Computed values

Formula, System, Functional, Remark, Stable charge across the gap of Si0.5Ge0.5 [e]
a Si dangling bond (backed by two Si and one Ge) with added H near the interface of HfO2/SiO2 on Si0.5Ge0.5(001) strained to Si, "0.6 Å into the Si0.5Ge0.5 from interface 1, the upper (001) face of Si0.5Ge0.5 against SiO2", HISS, one site in one model; shallow levels aren't counted; a lower structure may be missing, 0.00
an O vacancy with added N near the interface of SiO2 on Si0.5Ge0.5(001) strained to Si, 0.3 Å into the Si0.5Ge0.5 from interface 1, r2SCAN, one site in one model; shallow levels aren't counted, -1